First-principles data

## gaseous FeO(OH)2, name: dihydroxooxoiron
ωB97X-D3(BJ) results
Hirshfeld charge on the Fe atom: 0.64 e
Hirshfeld charge on the lone O on the central Fe: -0.29 e
Hirshfeld charge on each hydroxo ligand: -0.17 e
Hirshfeld spin population on the Fe atom: 3.13
Hirshfeld spin population on the lone O on the central Fe: 0.55
Hirshfeld spin population on each hydroxo ligand: 0.16

## bulk InF3 (space group R-3c), etch reaction InF3(s) + 2 CH3OH(g) → InF(OCH3)2(g) + 2 HF(g)
ωB97M-V//r2SCAN+rVV10 results
remark: only r2SCAN+rVV10 has a lab check's verdict
overall reaction energy per atom removed: 4.15 eV

## c-indium sesquioxide, Cr<sub>In</sub> center, on the In site with 6 O neighbours at a mean 2.19 Å, net spin 1 μB at charge +2 and 2 μB at charge +1
DD-r2SCAN results
remark: such values missed their lab check
effective phonon energy (charge +2, along the +2/+1 configuration coordinate): 35 meV
relaxation energy (charge +1, from the geometry of charge +2): 1.31 eV
Huang Rhys factor (charge +1, from the geometry of charge +2): 37
effective phonon energy (charge +1, along the +2/+1 configuration coordinate): 32 meV
emission width at 0 K (electron capture at charge +2): 0.56 eV

## reaction 2 Co(iPr-dad)2(g) + 9 AlH3(N(CH3)3)(g) → Co2Al9(s) + 9 N(CH3)3(g) + 12 C2H4(g) + 8 HCN(g) + 35/2 H2(g), iPr-dad: 1,4-diisopropyl-1,4-diazabutadiene
ωB97M-V with measured sublimation enthalpies and rev-vdW-DF2's formation energy of the solid results
remark: this method missed its lab check
reaction enthalpy at 298 K: 16.12 eV

## Al<sub>2</sub>O<sub>3</sub> (amorphous) between the (110) faces of two tungsten electrodes, model's only Al atom bonded to three W and two O in the amorphous Al2O3 in a stack
PBEsol on r2SCAN geometries results
remark: atoms' shifts narrowly missed their lab check; one small model of the interface; the stack has a lower, rebuilt form; the shift's zero is unsure by a few tenths of an eV; the frozen core made Al's shifts 12% off in test molecules
initial-state Al 2p binding-energy shift (relative to the mean line 3 to 5.5 Å from the metal in the amorphous Al2O3): -0.82 eV

## tetragonal Ca5 Cd1 Cu2 (space group I4/mcm, No. 140), r2SCAN structure
LAK + Boltzmann transport with a constant mean free path results
remark: not checked against measurements
transverse orbital magnetoresistance Δρ/ρ (averaged over three axes, with field times mean free path at 100 T nm): 6.8 %
transverse orbital magnetoresistance Δρ/ρ (averaged over three axes, with field times mean free path at 1000 T nm): 140 %
longitudinal orbital magnetoresistance Δρ/ρ (averaged over three axes, with field times mean free path at 100 T nm): 3.8 %
longitudinal orbital magnetoresistance Δρ/ρ (averaged over three axes, with field times mean free path at 1000 T nm): 53 %

## monoclinic hafnium dioxide (space group P2<sub>1</sub>/c, No. 14), Si<sub>Hf</sub> center, charge -1, spin 1/2, about C1 symmetry, nucleus: O with 1 Si at 1.67 Å and 2 Hf at 2.10 to 2.18 Å, 1.67 Å from the atom with the most spin
PBEsol on HSE06 geometries results
isotropic ¹⁷O hyperfine coupling a: -47.1 MHz
axial ¹⁷O hyperfine coupling b (A∥ = a + 2b): -8.70 MHz
quadrupole coupling eQVzz/h of ¹⁷O: -2.71 MHz
net spin on the atom (in its Voronoi cell): 0.055 electrons

## gas-phase DEA pathway of MoO<sub>2</sub>(NH<sub>2</sub>) with MoO<sub>2</sub>⁻ as the ionic fragment and NH<sub>2</sub> as the neutral fragment
CCSD(T)//ωB97X-D3(BJ) results
remark: not checked against measurements; some of this molecule's thresholds have a large triples correction
thermochemical threshold energy at 0 K: 2.19 eV

## near-interface oxygen vacancy in a-Al<sub>2</sub>O<sub>3</sub>/a-In<sub>3</sub>GaZn<sub>2</sub>O<sub>8</sub>, 2.6 Å into the amorphous In3GaZn2O8 from interface 1, at a site bonded to 3 In + 1 Zn, Fermi level at the VBM of amorphous In3GaZn2O8, against O2 molecules
HISS results
remark: one site in one model; not checked against measurements
formation energy (charge 0): 3.54 eV

## amorphous InGaZnO<sub>4</sub> surface bearing 6.9 OH groups per nm², reaction [C4H9S]* + MoO2Cl2 → Cl* + [C4H9S]MoO2Cl at a full inhibitor layer of butanethiol (bound by BuSH + OH* → C4H9S* + H2O; 5.2 per nm²), 1.16 nm² cell
HSE06-D3(BJ)//r2SCAN+rVV10 results
remark: not checked against measurements; one patch of a glass that a learned potential made; the slab has a lower form; the top may be a constrained point on the way into the layer
transition-state energy (relative to the separated reactants): -0.23 eV

## β-Ga2O3 (space group C2/m), S on O's site, in its lowest form at each charge
DD-r2SCAN results
remark: not checked against measurements
relaxation volume (charge +2, Fermi level at the valence band top): 10.6 Å³
relaxation volume (charge +2, Fermi level at the conduction band bottom): 24.9 Å³
slope of the formation energy with tensile biaxial strain in the (001) plane (charge +2, Fermi level at the valence band top): -95 meV/%
slope of the formation energy with tensile strain under uniaxial stress along [100] (charge +2, Fermi level at the valence band top): 37 meV/%

## bare W(110) surface, reaction [S]* + HfCp2Me2 → Me* + [S]Hf(C5H5)2Me* (HfCp2Me2 = bis(cyclopentadienyl)dimethylhafnium) at a full inhibitor layer of butanethiol (bound by BuSH → C4H9* + S* + ½ H2; 2.7 per nm²), 1.48 nm² cell, gas at 10 Pa
transition-state theory on r2SCAN+rVV10 results
remark: not checked against measurements; from a constrained structure, not a true saddle; the product can fall back, so it assumes a further step that takes 1 s; the separated products may be too high; with estimated vibrations
log10 of the net rate per site in s⁻¹, ignoring competing reactions (150 °C): -23.9
log10 of the net rate per site in s⁻¹, ignoring competing reactions (250 °C): -22.6
log10 of the net rate per site in s⁻¹, ignoring competing reactions (350 °C): -21.7

## substitutional nitrogen impurity (N_O) in amorphous In-Ga-Zn-O of composition In:Ga:Zn = 1:1:2, at an O site originally bonded to Ga at 1.79 Å, Ga at 1.85 Å, Zn at 1.94 Å
HSE06 results
remark: a learned potential made the glass; not checked against measurements, and a related check on crystals missed; a single hole may be bound too weakly; one site in one model
effective correlation energy U: -0.47 eV

## face-centered cubic metallic rhodium, V<sub>Rh</sub>-Co<sub>Rh</sub>, in the lowest form on its migration path
r2SCAN results
remark: the same calculation in PBEsol missed its lab check
lowest principal value of the elastic dipole (positive if it expands the crystal): -12.1 eV
middle principal value of the elastic dipole (positive if it expands the crystal): -11.1 eV
highest principal value of the elastic dipole (positive if it expands the crystal): -10.7 eV

## amorphous In-Ga-Zn oxide (In:Ga:Zn = 4:1:1), 102 O atoms, defect-free, quenched sample 2
r2SCAN results
remark: such values missed their lab check; a learned potential made the glass
mean size of the quadrupole coupling C_Q of ¹⁷O (over all): 3.38 MHz
mean size of the quadrupole coupling C_Q of ¹⁷O (over the 42 bonded to 3 metals): 4.75 MHz
mean size of the quadrupole coupling C_Q of ¹⁷O (over the 60 bonded to 4 metals): 2.42 MHz

## zinc-blende ZnS(110), with one H2S for each top Zn, a third of them split into SH and H, surface S atom (bonded to H and 3 Zn; 2.2 Å below the surface's top heavy atom; one of 2 alike)
r2SCAN ΔSCF on r2SCAN+rVV10 geometries results
remark: its lab check passed, but had no case like this; the surface is metastable, as it has a lower form
core-level S 2p3/2 binding energy (from the vacuum level, calibrated to one measured line): 167.68 eV
core-level S 2p3/2 binding-energy shift (relative to the substrate's own line): 1.31 eV
initial-state part of the S 2p3/2 shift (relative to the substrate's own line): 0.82 eV
final-state (screening) part of the S 2p3/2 shift (relative to the substrate's own line): 0.49 eV